First-principles data

Within HSE06, with r2SCAN's spin-orbit correction, Ba3ZnO4 (space group Cmc21, No. 36) (light: 250, lifetime: 1, gap: HSE06, bands: semilocal) is found to have a calculated band gap in the cell of 4.14 eV.